Q: What does r²SCAN+rVV10 on rescaled rev-vdW-DF2 geometries give for outward diffusion of F at the Ru/Si-terminated CsCl-type RuSi(110) surface (the most weakly bound atom of an adsorbed layer of 5.5 F atoms/nm² (4 per cell), with the others left on the surface, from its most stable site 2.15 to 4.3 Å deep to that on the surface) (remark: not checked against measurements; a host atom moved far off its site; metastable, as a structure with a displaced host atom lies lower; a lower route may have been missed; the saddle leads to a state with a displaced host atom; the saddle leads to a state with another adatom moved; not the effective barrier, as the route passes a lower minimum that would trap the atom)?
A: The energy of the saddle point relative to the starting site, without zero-point energy is 0.31 eV.

Q: What does rev-vdW-DF2 give for B diffusing outward at the hexagonal MoSi2(10-11) surface with Si termination (boron at 1.4 atoms per nm², moving from its lowest energy minimum at depths of 2.15 to 4.3 Å to its lowest at depths up to 2.15 Å) (remark: not checked against measurements; the saddle leads to a state with a displaced host atom; not the effective barrier, as the route passes a lower minimum that would trap the atom)?
A: The energy of the saddle point relative to the starting site, without zero-point energy is 0.48 eV.